Calculated properties

Ta8Pt [Fmmm], (001) surface, 20.5 Å film / hybrid DFT (HSE06) / calculated bandgap 0.0 eV
Cd4SnS3Te2 [R3m], (11-20) surface, 8.3 Å film / BEEF-vdW / calculated bandgap 1.4 eV
LuSc3Ni2Ga2 [I4mm] / DFT-PBEsol / calculated bandgap 0.0 eV
NbW6Mo5 [Immm], (001) surface plane, 13.4 Å thick / hybrid DFT (HSE06) / calculated bandgap 0.0 eV